{"compound": "wurtzite AlN", "space_group": "P63mc", "system": "S on N's site next to Ti on Al's site, charge 0, spin 1, about C3v symmetry, nucleus: Al with 4 N at 1.86 to 1.94 Å, 2.72 Å from the atom with the most spin, mean of 3 alike", "method": "r2SCAN on HSE06 geometries", "remark": "the isotropic part lacks core polarization", "isotropic component of the aluminum-27 hyperfine interaction [MHz]": 2.59, "²⁷Al dipolar hyperfine coupling b (A_∥ = a_iso + 2b) [MHz]": 0.62}
{"compound": "sapphire (aluminum(III) oxide)", "system": "complex formed by a C atom occupying an Al lattice site and a Ca atom occupying an Al lattice site, charge +1, spin 1/2, about C1 symmetry, nucleus: Al with 6 O at 1.84 to 1.97 Å, 3.85 Å from the atom with the most spin", "method": "r2SCAN on HSE06 geometries", "remark": "a lower, rearranged state exists; the isotropic part lacks core polarization", "isotropic component of the aluminum-27 hyperfine interaction [MHz]": 10.4, "²⁷Al dipolar hyperfine coupling b (A_∥ = a_iso + 2b) [MHz]": 3.63}